Calculated properties

DFT (PBEsol) gives the (101) surface of Fe4CoGa (P4/mmm) (10.8 Å film) a magnetic moment per atom of 1.87 μB/atom.